NaU(SO4)2·H2O (space group P3221, No. 154)
functional: r2SCAN+U
remark: has imaginary modes
wavenumber of the most imaginary phonon mode: -155 cm⁻¹
frequency of the highest phonon mode: 3782 cm⁻¹
highest zone-center longitudinal optical phonon frequency: 3782 cm⁻¹